Simulation summary

Mn at the (10-11)[1-210] symmetric tilt boundary in hexagonal close-packed Ru, 1.52 solute atoms per nm²; DFT (PBEsol) (remark: the same calculation in r2SCAN missed its lab check); ΔE_seg of the lowest-energy segregation site vs. the most stable bulk Ru site (negative = favourable): -0.32 eV